[r2SCAN meta-GGA] rhombohedral scandium magnesium hydride ScMgH4 (R-3m): density = 2.28 g/cm³, energy above competing phases = 50 meV/atom, states at Fermi level = 0.22 per eV per atom
[r2SCAN meta-GGA] orthorhombic CuPtAsS2 (Cmc21): density = 7.55 g/cm³, energy above competing phases = -46 meV/atom, cohesive energy = 4.15 eV/atom; vs experiment: CuPtAsS2 (daomanite, Ama2): density = 7.57 g/cm³
[r²SCAN+rVV10] tetragonal Zr2P3S (P4/nmm): density = 5.06 g/cm³, energy above competing phases = 38 meV/atom, cohesive energy = 5.55 eV/atom, states at Fermi level = 0.26 per eV per atom
[r²SCAN+rVV10] Cs3K2AuSb2 (P63/mmc): density = 4.32 g/cm³, cohesive energy = 2.30 eV/atom
[r²SCAN+rVV10] trigonal strontium beryllium arsenide SrBe2As2 (P-3m1): density = 4.48 g/cm³, energy above competing phases = 17 meV/atom, cohesive energy = 3.90 eV/atom
[r2SCAN meta-GGA] tetragonal lithium tantalum sulfide Li3TaS4 (I-42m): density = 3.15 g/cm³, cohesive energy = 4.43 eV/atom
[r²SCAN+rVV10] trigonal Ni2Hf2SeS3 (P3m1): density = 7.89 g/cm³, energy above competing phases = 27 meV/atom, cohesive energy = 5.67 eV/atom
[r2SCAN meta-GGA] hexagonal gold niobium telluride Au3NbTe4 (P63/mmc): density = 9.85 g/cm³, energy above competing phases = 243 meV/atom, cohesive energy = 3.28 eV/atom, states at Fermi level = 0.45 per eV per atom